DFT results

| formula | symmetry | system | functional | remark | E_vac − E_VBM [eV] | lab value |
|---|---|---|---|---|---|---|
| chalcopyrite AgGaS2 | I-42d | (1 1 0) facet, film thickness 6.0 Å | GGA-PBEsol | - | 6.03 | - |
| cubic GaAs | - | (1 1 0) facet, film thickness 4.0 Å | HSE03 | - | 5.53 | ionisation energy = 5.56 eV (single crystal, (110) face, cleaved surface, photoelectric yield) |
| InGaAlSb3 | Imm2 | (0 1 0) facet, film thickness 8.9 Å | GGA-PBEsol | - | 4.64 | - |
| In2TeSe | R3m | 2D form, 2 ML | r2SCAN+D3(BJ) | doubtful | 5.84 | - |
| rock-salt MgS | Fm-3m | (001) surface, 10.4 Å film | GGA-PBE | - | 5.60 | - |
| GeBiSbTe4 | R3m | 2D form, 1-layer slab | HSE | doubtful | 5.42 | - |
| rhombohedral Bi2Te3 | R-3m | sheet, 2 layers | rev-vdW-DF2 | - | 5.23 | Bi2Te3 (R-3m): ionisation energy = 5.3 eV (photoemission threshold) |
| BiSbTe3 | R3m | 2D form, 2 ML | HSE06@PBE | doubtful | 4.93 | - |
| Ga2In3As5 | R3m | (11-20) facet, film thickness 4.2 Å | LDA | - | 5.32 | - |
| CdZnSe2 | P3m1 | (11-20) facet, film thickness 6.2 Å | GGA-PBE | - | 5.82 | - |
| rock-salt AgCl | Fm-3m | (0 0 1) facet, film thickness 11.2 Å | GGA-PBEsol | - | 5.66 | AgCl (Fm-3m): ionisation energy = 6 eV (photoemission threshold) |
| Hg2ZnS2Se | P3m1 | (11-20) facet, film thickness 10.4 Å | GGA-PBE | - | 5.56 | - |
| 2H-GaP | - | (11-20) facet, film thickness 7.7 Å | rSCAN | - | 5.88 | GaP (F-43m): ionisation energy = 6 eV (approximate) |
| Bi3SbTe6 | - | 2D form | GGA-PBEsol | - | 5.27 | - |
| Mg4ZnO5 | I4/m | (110) surface, 4.7 Å film | GGA-PBEsol | - | 4.69 | - |
| anhydrite (CaSO4) | Cmcm | (0 0 1) facet, film thickness 3.5 Å | GGA-PBEsol | - | 6.86 | - |
| As2Se3 | - | neutral missing Se atom (site 2 of 3) in a sheet, 30-atom host supercell | GGA-PBE | - | 4.80 | - |
| Ti2N2ClBr | R3m | 2D form, 1-layer slab | rSCAN | doubtful | 6.41 | - |
| In3PSb2 | Imm2 | (0 1 0) facet, film thickness 6.7 Å | HSE06+D3(BJ) | - | 5.17 | - |
| GeSi2 | C2/m | (1 0 0) facet, 11.7 Å film with H-terminated surfaces | optB88-vdW | - | 4.83 | - |
| InGa2Se2S | Cm | 2D form, 2 ML | PBE0@PBE | doubtful | 6.36 | - |
| InTl2GaSe4 | P2/m | (1 1 0) facet, film thickness 6.8 Å | GGA-PBEsol | - | 5.49 | - |
| NbN | I4_1md | (1 1 0) facet, film thickness 5.1 Å | GGA-PBE | - | 3.03 | - |
| alpha-quartz GeO2 | - | (0001) facet, film thickness 5.8 Å | GGA-PBEsol | - | 8.17 | - |